DFT results

At the SevenNet-0 (machine-learned potential) level, Sr2HfNbO6 [P4/mmm] (on the lattice of Ba2HfNbO6) shows an elastic tensor component C44 of 52.27 GPa.

At the LDA level, PrOCl [P4/nmm] (-3% biaxial strain in the (001) plane) shows a magnetic moment per atom of 0.67 μ_B/atom.

According to LDA, Ge2SiC [P-6m2] (at 6 GPa) has an atomic volume of 14.4 Å^3/atom.

According to PBE, Ba2BiNbO6 [P4/mmm] (at 1.5 GPa) has a cell parameter a of 4.311 Å, a lattice parameter c of 8.610 Å, a calculated density of 6.978 g/cm^3, an average nearest-neighbor distance of 2.261 Å, a smallest first-neighbour distance of niobium of 1.925 Å and a maximum first-shell bond length around niobium of 2.156 Å.

At the PBE+D3(BJ) level, rock-salt ZnO [Fm-3m] (+3% biaxial strain in the (001) plane) shows an E_strain of 10.93 meV per atom and an avg. in-plane stress (+ = tension) of 5.472 GPa.

According to PET-OMat-S (machine-learned potential), AlBi2FeO6 [R3] has a G_Hill of 55.78 GPa, a Young's modulus E in the Hill approximation of 144.2 GPa, an elastic tensor component C11 of 244.0 GPa, an elastic tensor component C12 of 115.8 GPa, an elastic tensor component C13 of 46.12 GPa and an elastic tensor component C33 of 174.5 GPa.

According to PBE+U, RbSi3VO9 [P-6c2] has a formation enthalpy of -2.91 eV per atom.

According to revPBE, a sheet of CrI2 (remark: doubtful) has an average electron effective mass of 1.10 m_e.